Computed values

optB86b-vdW predicts that NiAs-type IrSb has a D(E) averaged from about 0.4 eV below to about 0.4 eV above E_F of 0.493 states/eV per atom.